Within PET-OMat-S (machine-learned potential), RhCu2Ag (No. 10) is found to have a bulk modulus of 146 GPa.
Ti2CN (No. 123) was studied in r2SCAN+rVV10, where its bulk modulus equals 286 GPa.
Within MACE-MPA-0 (machine-learned potential), SrCa3As2H2 (Fmmm) is found to have a bulk modulus of 48 GPa.
ZrNb3Si2C6 (No. 156) was studied in PET-OMat-S (machine-learned potential), where its bulk modulus equals 176 GPa.
Zn4SnGeSi2O12 (No. 146) was studied in rigid-ion Morse (force field), where its bulk modulus equals 146 GPa.
Within PET-OMat-S (machine-learned potential), Ge5SSe2Te2 (Cm) is found to have a bulk modulus of 31 GPa.
Within SevenNet-0 (machine-learned potential), Ba2HfRuO6 (P4/mmm) (remark: not the ground state) is found to have a bulk modulus of 153 GPa.
NaScZn4N4 (No. 10) was studied in DFT (PBEsol), where its bulk modulus equals 131 GPa.
CsRbPt3S4 (Fmm2) was studied in DFT (PBE), where its bulk modulus equals 18 GPa.
Ga3Al2AsSb4 (No. 44) was studied in SevenNet-0 (machine-learned potential), where its bulk modulus equals 47 GPa.
carbon (No. 227) was studied in DFT (PBEsol), where its bulk modulus equals 452 GPa. As measured, C (Fd-3m) has a bulk modulus of 441.8 GPa (diamond, single crystal, 300.7 K, adiabatic).
Within DFT (PBEsol), Ca3Ag3P2As (No. 189) is found to have a bulk modulus of 75 GPa.
Within PET-OMAD-S (machine-learned potential), Ti3Ta2Si3 (No. 40) is found to have a bulk modulus of 160 GPa.
In4Al4P4SbAs3 (No. 8) was studied in SevenNet-l3i5 (machine-learned potential), where its bulk modulus equals 57 GPa.
AlIn3PAs2Sb (No. 6) was studied in DFT (PBE), where its bulk modulus equals 51 GPa.
Within Stillinger-Weber (force field), Cd2HgZn2Te5 (No. 8) is found to have a bulk modulus of 48 GPa.
CsSnI2Cl (No. 123) was studied in PET-OMAD-S (machine-learned potential), where its bulk modulus equals 19 GPa.
Within PET-OMAD-S (machine-learned potential), HfZr2N3 (No. 164) is found to have a bulk modulus of 251 GPa.
Within SevenNet-0 (machine-learned potential), Ag2CS3 (No. 36) is found to have a bulk modulus of 23 GPa.
BaSrMgWO6 (No. 216) was studied in BLYP, where its bulk modulus equals 119 GPa.
PbSi5C6 (Cm) was studied in PET-MAD-S 1.6 (machine-learned potential), where its bulk modulus equals 194 GPa.
Within PET-OMat-S+D3(BJ) (machine-learned potential), BiIn2SbTe6 (No. 8) is found to have a bulk modulus of 38 GPa.
Within PET-OMat-S (machine-learned potential), ZrTiN (No. 31) is found to have a bulk modulus of 178 GPa.
TiNiSi2 (No. 123) was studied in MACE-MPA-0 (machine-learned potential), where its bulk modulus equals 187 GPa.